First-principles data

At the DFT-r2SCAN level, Cd2GaSbO6 in R3 shows a mean electron effective mass of 0.21 electron masses.